Simulation summary

Calculations on tetragonal CrNb$_{5}$O$_{6}$ [P4/mmm] with r²SCAN yield a volume of 12.1 Å³ per atom.